r2SCAN+rVV10 predicts that NF3/H:4H-SiC(0001), with each top-layer Si bonded to a single H (not dissociated, surface concentration 1.02E14 cm-2) has an adsorbate charge state from Bader charge analysis (net charge, electron gain negative) of -0.02 e and a vacuum level shift upon adsorption of -0.09 eV.
optB88-vdW//rev-vdW-DF2 gives Ru(dmbd)(CO)3 adsorbed on Ru(0001) precovered with 3.8 NH per nm² (1.59 nm² cell, dmbd: 2,3-dimethylbutadiene) (remark: the same calculation in rev-vdW-DF2 missed its lab check on clean surfaces; a ligand is bound by another atom than usual; an adsorbed state may be short-lived) an adsorption energy difference from the bare surface (positive if weaker) of 0.64 eV.
RPBE//r2SCAN+rVV10 gives the removal of one surface atom as Cu(g) on initially bare Cu(100), after adsorbing 7.9 Cl per nm² (1.01 nm² cell) (remark: not checked against measurements; an upper bound) a ΔE_removal at the most favorable site found, with any ligands drawn from the surface of 3.07 eV.
scalar-relativistic r2SCAN predicts that an isolated pair of neutral O and Ge atoms (lowest electronic state found, classical scattering by the repulsive part of the potential, by centre-of-mass energy) (remark: not checked against measurements) has a momentum-transfer cross section at 100 eV of 2.41 Å², a momentum-transfer cross section at 300 eV of 1.40 Å², a momentum-transfer cross section at 1000 eV of 0.657 Å² and a momentum-transfer cross section at 3000 eV of 0.296 Å².
LAK on r2SCAN geometries predicts that an O atom (bonded to 2 In and 1 Zn at 1.90 to 2.17 Å) in amorphous In-Ga-Zn oxide (In:Ga:Zn = 4:2:3) (defect-free, quenched sample 4) (remark: such values missed their lab check; a learned potential made the glass) has a C_Q(¹⁷O) of 5.78 MHz.
RPBE predicts that an N DB with three Ga back bonds near the Al2SiO5/(0001) GaN interface (1.1 Å into the GaN from interface 2, the N face, (000-1), of GaN against Al2SiO5, total charge 0, reaction: N• + H2 → N-H + H) (remark: one path at one site in one model; the start was held apart, and is no minimum; a doubtful saddle; no saddle lies above both ends; the released atom ends up bonded, not free; not checked against measurements) has a forward barrier height of 0.00 eV.
hybrid DFT (HSE06) gives a complex of a substitutional C impurity at the Si site and a substitutional C impurity at the N site in β-Si3N4 (space group No. 176) (charge +2, spin 1/2, on the N site with 3 Si at a mean 1.73 Å, about Cs symmetry, nucleus: Si with 4 N at 1.71 to 1.74 Å, 2.78 Å from the atom with the most spin, mean of 2 alike) (remark: the isotropic part lacks core polarization) a ²⁹Si Fermi contact term of -69.3 MHz and a silicon-29 dipolar hyperfine coupling constant (A∥ − A_iso)/2 of -5.01 MHz.
HSE06 on r2SCAN geometries gives a hydroxyl's O at interstitial H (charge -1; with two electrons trapped on metals) in amorphous mixed oxide of indium, gallium and zinc in the atomic proportions 10:1:1 (remark: such values missed their lab check; a learned potential made the glass; most sites may ionize in a larger cell; some sites aren't minima in HSE06; most sites include a lasting rearrangement of the glass; most sites are probably less stable than at charge +1) a size of the quadrupole coupling C_Q of ¹⁷O (mean over the 7 sites where it's bonded to 3 In) of 5.55 MHz.
DFT (PBEsol) predicts that the band of the antisymmetric C-H stretch of CH3 bonded to N (the higher in wavenumber of 2 such; 3 modes per cell) at the reacting site after the step Si-H* + Hf(NMe2)4 → Si-Hf(NMe2)3* + HNMe2 on dimerized 2×1 (100) surface of Si0.5Ge0.5 with one hydrogen atom chemisorbed on each dimer atom (1.2 nm² supercell) (remark: not checked against measurements; one random arrangement of the alloy; the product may have lower forms; rough, from few k-points) has an infrared intensity per cell, sum of the two in-plane polarizations of 49 km/mol.
HSE06 ΔSCF on r2SCAN+rVV10 geometries predicts that a surface Al atom (bonded to 4 N; 1.7 Å below the surface's top heavy atom; one of 6 alike) of AlN(10-10), with one NH2 on each top Al and one H on each top N (remark: its lab check passed, but had no case like this; its calibration, in a metal, may not carry over) has an Al 2p3/2 binding energy (referenced to the vacuum level, calibrated to one measured line) of 77.39 eV.
r2SCAN+rVV10 predicts that the reaction SiH3CH3(g) → SiH2CH3* + H* (dissociative adsorption) at two neighbouring rebonded atoms at a step's foot (bare Si and bare Si) on clean stepped Si(001)-2×1 with rebonded SB steps (surface cell area 4.73 nm²) (remark: other bonds change too; the steps were kept buckled, though a level form with spins is lower in some methods) has a ZPE correction to the activation barrier, relative to the adsorbed state of -0.05 eV and a ZPE contribution to the adsorption energy of the precursor state before reaction of 0.02 eV.
DD-RSH-CAM predicts that a substitutional Ba impurity at the Zr site in ZrO2 (space group No. 29) (remark: this charge state isn't settled) has a nearest-neighbor Ba-O distance (charge state -2) of 2.33 Å and a magnitude of the Ba displacement from its lattice site for defect charge -2 of 0.16 Å.